First-principles data

r2SCAN+rVV10 run on clean AlAs (110) facet, neutral P atom on As's site, periodic surface cell, 1.36 nm² finished: QTAIM charge of the P atom in the top atomic layer = -2.06 e, net Bader charge on the P atom in the second atomic layer = -2.22 e, net atomic charge of P from Bader analysis, third layer = -2.21 e, net Bader charge on the P atom, fourth atomic layer = -2.21 e, sixth-layer P Bader charge = -2.21 e